DFT results

ZnAl2S4, sheet; DFT (PBEsol); lattice parameter a 3.639 angstrom; nearest-neighbor distance averaged over all atoms 2.257 angstrom; vertical height h between the lowest and highest atoms 8.915 angstrom